{"formula": "CuV₂Se₄", "sg": "Fd3̄m, No. 227", "xc": "HSE03", "remark": "not the ground state", "maximum spin magnetic moment on a single atom [Bohr magnetons]": 1.659}
{"formula": "Sr₃VMnO₈", "sg": "R3m, No. 160", "case": "+2% biaxial strain parallel to (0001)", "xc": "PET-OMat-S (machine-learned potential)", "energy difference ΔE with respect to the unstrained lattice [meV per atom]": 4.109, "mean in-plane stress σ∥ (positive = tensile) [GPa]": 2.212}